{"compound": "In2Pt4LaCa", "space_group": "P-6m2", "method": "PBEsol", "ΔH_f [eV/atom]": -0.80}
{"compound": "nickel monoaluminide", "space_group": "P-3m1", "system": "neutral V_Ni defect (next to 12 Ni), supercell of 54 atoms", "method": "r2SCAN", "D(E) averaged from about 0.4 eV below to about 0.4 eV above E_F [states/eV per atom]": 0.761, "spin polarisation of the electronic states near the Fermi level [%]": -41.15, "M_tot per cell [μB]": 11.54, "maximum local spin moment [μB]": 0.862}
{"compound": "AlAsSe3", "space_group": "C2/m", "system": "Te_Se defect (next to 2 Al and 1 As), 1 out of 18", "method": "r2SCAN+D3(BJ)-ATM", "substitutional energy [eV]": 0.78}
{"compound": "ordered LaIn0.5Ga0.5", "space_group": "Fm-3m", "system": "(110) face, 10.8 Å thick film", "method": "HSE06", "computed band gap [eV]": 0.00}
{"compound": "SnGeSe3", "space_group": "P-31m", "method": "LDA", "computed band gap [eV]": 0.00}
{"compound": "MnPbBr4", "space_group": "P2/m", "method": "r2SCAN+D3(BJ)", "remark": "doubtful", "hole eff. mass (directional harmonic avg.) [m0]": 1.495}
{"compound": "YNiGe2", "space_group": "Cmcm", "system": "(100) surface, 8.1 Å film", "method": "r2SCAN", "D(E) averaged from about 0.2 eV below to about 0.2 eV above E_F [states/eV per atom]": 0.510}
{"compound": "In6TiSc5", "space_group": "Immm", "system": "(001) face, 13.3 Å thick film", "method": "SOGGA", "D(E) averaged from about 0.2 eV below to about 0.2 eV above E_F [states/eV per atom]": 0.829, "spin polarisation of the electronic states near the Fermi level [%]": 17.47, "maximum local spin moment [μB]": 0.953}
{"compound": "scheelite-type zirconium orthogermanate", "method": "r2SCAN", "computed band gap [eV]": 4.54}
{"compound": "In3Se2S2", "space_group": "R3m", "system": "neutral V_S defect (site 1 of 2), supercell of 28 atoms", "method": "PBEsol", "D(E) averaged from about 0.4 eV below to about 0.4 eV above E_F [states/eV per atom]": 0.232}
{"compound": "PtSTe", "space_group": "Pm", "system": "Cl substituting for S (site 3 of 4), 1 in 16", "method": "r2SCAN+D3(BJ)", "substitutional energy [eV]": -0.01}
{"compound": "SnNb2Te6", "space_group": "C2/m", "method": "r2SCAN+rVV10", "computed band gap [eV]": 0.00}